Simulation summary

Ga vacancy plus added H near the amorphous HfO2/amorphous InGa3Zn2O8 interface, 3.0 Å deep in a-InGa3Zn2O8, measured from interface 1 by HSE06 (remark: one site in one model; a metastable level; the passivant doesn't stay bonded at the defect; the defect moves or rebonds away from this site; includes a wider rearrangement of the stack; this method missed its lab check) → (+3/+2) charge transition level above the VBM of amorphous InGa3Zn2O8 1.29 eV
vacant O site with NH introduced, near the interface of amorphous Al2O3 on amorphous InGa3Zn2O8, 0.7 Å deep in a-Al2O3, measured from interface 1 by r2SCAN (remark: one site in one model; one charge is only metastable; the glass itself may hold the carrier; includes a wider rearrangement of the stack; the same calculation in HSE06 missed its lab check) → (+1/0) charge transition level above the VBM of amorphous InGa3Zn2O8 -0.37 eV